Calculated properties

Compound & Symmetry & Method & Calculated Eg^dir [eV] \\
\hline
ReSbO6 & R-3 & HSE06 & 3.49 \\